Computed values

Ir2CdAl (P4/mmm) / DFT (r2SCAN) / calculated band gap: 0.00 eV
LiCa2PSe (P4/mmm) / r2SCAN+D3(BJ)-ATM / highest zone-centre vibration of the computed cell: 731.4 cm⁻¹
CsNaSe (P-6m2) / MS-B86bl / hole mass (harmonic mean over directions): 0.997 m_e
TiMoNbIr (F-43m), in the TiTaNbIr lattice / TASK / density of states within about 0.2 eV of the Fermi level: 0.551 states/eV per atom / mean Fermi velocity: 3.002 10⁵ m/s
stibnite Sb2S3 (Pnma), under uniaxial strain of -1% in the [001] direction / r2SCAN+D3(BJ) / lowest optical phonon at the zone centre (negative if imaginary): 23.74 cm⁻¹
Hf2ZnC (P63/mmc) / DFT (PBEsol) / phonon-limited resistivity at 300 K: 42.8 μΩ cm
Na2CdSnS4 (I-4), [110]–[001] shear strain: +1.12% / DFT (r2SCAN) (remark: without LO-TO splitting) / highest zone-center phonon frequency: 349 cm-1
CdWN2 (P63mc) / DFT (r2SCAN) / density: 11.22 g/cm³ / mean distance to the nearest neighbour: 2.108 Å / lattice constant a: 2.961 Å / lattice constant c: 12.64 Å / mean distance from the Cd site to its first shell of neighbours: 2.154 Å
ZrRu4Ga3 (P4/mmm) / MACE-MPA-0 (machine-learned potential) / shear modulus (Hill average): 92.40 GPa / Young's modulus (Hill average): 240.1 GPa / elastic constant C11: 302.7 GPa / elastic constant C12: 135.6 GPa / elastic constant C13: 140.4 GPa / elastic constant C33: 362.3 GPa
rhombohedral MoS2, under uniaxial strain of +1% in the [1-100] direction / PBE0 / calculated band gap: 2.19 eV
BaTiP2O8 (P-3m1) / LDA+U / mean electron effective mass: 1.17 m_e
Ba2GaTaO6 (Fm-3m) / DFT (PBEsol) (remark: without LO-TO splitting) / highest zone-center phonon frequency: 789 cm-1
SrNi2Si2 (I4/mmm), -3.6% isotropic strain within the (001) plane / DFT (PBEsol) (remark: without LO-TO splitting) / highest zone-center phonon frequency: 376 cm-1
Ta2CoRu5 (I4/mmm) / DFT (PBEsol) / longitudinal speed of sound in a polycrystal: 5.904 km/s / transverse speed of sound in a polycrystal: 3.156 km/s / elastic Debye temperature: 436.3 K
Ti2GeO (R-3m) / DFT (PBEsol) (remark: without LO-TO splitting) / highest zone-center phonon frequency: 494 cm-1
Fe3N2 (I4/mmm), under uniaxial strain of +1.5% in the [100] direction / hybrid DFT (HSE06) (remark: not the ground state) / volume: 10.5 Å³/atom
HgInAsSe (R3m) / PET-OMAD-S (machine-learned potential) / volume: 28.5 Å³/atom
Au2PdSn (R3m) / DFT (r2SCAN) / resistivity times mean free path, ρλ (in the basal plane): 11.10 10⁻¹⁶ Ω m² / resistivity times mean free path, ρλ (along c): 10.59 10⁻¹⁶ Ω m²
Y2InCu3 (P4mm) / PET-OMat-S (machine-learned potential) / elastic constant C44: 33.32 GPa / Poisson's ratio (Hill average): 0.308 / longitudinal speed of sound in a polycrystal: 4.029 km/s / transverse speed of sound in a polycrystal: 2.122 km/s / elastic Debye temperature: 261.8 K
MgHgS2 (P3m1) / PET-OMAD-S (machine-learned potential) / bulk modulus: 57 GPa
ordered Al0.5In0.5O (I4mm), under uniaxial strain of -2% in the [110] direction / r2SCAN+D4 / energy relative to the unstrained cell: 5.634 meV/atom / uniaxial stress, positive in tension: -6.008 GPa
L12 Fe3Ga (Pm-3m), +1% isotropic strain within the (001) plane / PET-OMat-S (machine-learned potential) / lowest optical phonon at the zone centre (negative if imaginary): 176.7 cm⁻¹
ordered Ba0.2Sr0.8 (R-3m) / hybrid DFT (HSE06) / density of states within about 0.2 eV of the Fermi level: 1.283 states/eV per atom
WAgGa2 (P4/mmm) / DFT (r2SCAN) / resistivity times mean free path, ρλ (along c): 13.11 10⁻¹⁶ Ω m²